According to r²SCAN, Ca$_3$GaN$_3$ (P6$_3$/m) has a static dielectric constant ε$_0$ of 13.6.

At the G₀W₀@r2SCAN, with spin-orbit coupling where it matters, at 300 K level, Ba$_2$GeP$_2$ (P2$_1$/c) shows a valence-band density of states mass from G₀W₀ of 1.07 m0.